Calculated properties

Task: estimate the DFT (PBEsol) result for a substitutional Sb impurity at the Si site complexed with a vacancy on the Si sublattice in β-SiC (in the lowest form on its migration path) (remark: not checked against measurements).
Answer: lowest principal elastic dipole moment at charge 0 (positive sign: defect expands the lattice) -22.8 eV, intermediate principal elastic dipole component, charge 0 (sign convention: positive = expansive) 3.4 eV and P_1 in the 0 charge state (elastic dipole principal values ordered P_1 ≥ P_2 ≥ P_3, positive for dilatation of the crystal) 12.1 eV

Q: What does DD-r2SCAN give for a substitutional Zn impurity at the Al site complexed with a vacancy on the Al sublattice in α-Al2O3 (space group R-3c, rhombohedral) (in its lowest form at each charge) (remark: the supercell may bias an open shell's anisotropy; not checked against measurements)?
A: The min eig(P_ij), elastic dipole tensor, q = -2, E_F − E_VBM = 0 (positive for expansion) is 6.6 eV, the second-largest principal value of the elastic dipole tensor P_ij at q = -2 with the Fermi level at the valence band edge (positive sign for expansion) is 21.5 eV and the maximum eigenvalue of the elastic dipole tensor P_ij for q = -2 and E_F = E_VBM (positive = expansive) is 24.3 eV.

Task: estimate the r2SCAN meta-GGA result for a substitutional La impurity at the Hf site complexed with a substitutional P impurity at the Si site in HfSiO4 (space group I4_1/amd, tetragonal) (in its lowest form at each charge) (remark: the supercell may bias an open shell's anisotropy; not checked against measurements).
Answer: min eig(P_ij), elastic dipole tensor, q = +1, E_F − E_VBM = 0 (positive for expansion) 20.6 eV, second-largest principal value of the elastic dipole tensor P_ij at q = +1 with the Fermi level at the valence band edge (positive sign for expansion) 21.5 eV and maximum eigenvalue of the elastic dipole tensor P_ij for q = +1 and E_F = E_VBM (positive = expansive) 24.2 eV

Task: estimate the r2SCAN meta-GGA result for a substitutional Mg impurity at the Si site complexed with a substitutional N impurity at the O site in low quartz (SiO2) (in its lowest form at each charge) (remark: the supercell may bias an open shell's anisotropy; depends on the cell's size; not checked against measurements).
Answer: min eig(P_ij), elastic dipole tensor, q = +1, E_F − E_VBM = 0 (positive for expansion) -20.4 eV, second-largest principal value of the elastic dipole tensor P_ij at q = +1 with the Fermi level at the valence band edge (positive sign for expansion) 5.2 eV and maximum eigenvalue of the elastic dipole tensor P_ij for q = +1 and E_F = E_VBM (positive = expansive) 6.2 eV

Task: estimate the r2SCAN meta-GGA result for a Bi substitutional complexed with a C substitutional in diamond cubic Si (space group Fd-3m, cubic) (in its lowest form at each charge).
Answer: min eig(P_ij), elastic dipole tensor, q = +1, E_F − E_VBM = 0 (positive for expansion) -5.0 eV, second-largest principal value of the elastic dipole tensor P_ij at q = +1 with the Fermi level at the valence band edge (positive sign for expansion) -5.0 eV and maximum eigenvalue of the elastic dipole tensor P_ij for q = +1 and E_F = E_VBM (positive = expansive) -2.3 eV

Q: What does r2SCAN meta-GGA give for a substitutional Be impurity at the Al site complexed with a vacancy on the Al sublattice in wurtzite AlN (space group P6_3mc, hexagonal) (in its lowest form at each charge) (remark: the spin is unsure; the pair may not be bound; not checked against measurements)?
A: The min eig(P_ij), elastic dipole tensor, q = -2, E_F − E_VBM = 0 (positive for expansion) is -11.4 eV, the second-largest principal value of the elastic dipole tensor P_ij at q = -2 with the Fermi level at the valence band edge (positive sign for expansion) is 6.8 eV and the maximum eigenvalue of the elastic dipole tensor P_ij for q = -2 and E_F = E_VBM (positive = expansive) is 9.3 eV.